Computed values

crystal & system & functional & remark & result \\
\hline
cleavage of adsorbed N(CH$_{3}$)$_{2}$ into adsorbed CH$_{3}$NCH$_{2}$ and one H adatom on the Si-terminated (021) face of TiSi$_{2}$ in the C49 structure (lattice constants ordered a < c < b) & - & rev-vdW-DF2 & this method missed its lab check & activation energy from the adsorbed reactant 1.37 eV \\
Cl-terminated Si(100)-(2×1) (one Cl per dimer atom) & Al atom (in C4H10AlO; bonded to O and C, and to Cl of the surface) of reacted AlMe2(OiPr) (split into C4H10AlClO (with Cl from the slab, with no bond to the surface) and CH3 (on Si)), areal coverage of 0.85 per square nanometer & PBEsol ΔSCF on r2SCAN+rVV10 geometries & not checked against measurements; other products may be lower & Al 2p3/2 BE shift from Al coordinated to O and 2 C in dimethylaluminum isopropoxide (DMAI) vapor 0.03 eV \\